amorphous Al2O3 capacitor with TaN(001) electrodes, model's 5 Al atoms bonded to five O and one N in the amorphous Al2O3 in a stack by PBEsol on r2SCAN geometries (remark: atoms' shifts narrowly missed their lab check; one small model of the interface; the stack has a lower, rebuilt form; the shift's zero is unsure by a few tenths of an eV; the frozen core made Al's shifts 12% off in test molecules) => mean Al 2p binding energy shift in the initial-state approximation, relative to the average binding energy in amorphous Al2O3 at 3–5.5 Å from the metal 0.08 eV, minimum initial-state contribution to the Al 2p binding-energy shift, measured from the mean line 3 to 5.5 Å into the amorphous Al2O3 from the metal -0.50 eV, highest Al 2p binding energy shift in the initial-state approximation, relative to the average binding energy in amorphous Al2O3 at 3–5.5 Å from the metal 0.46 eV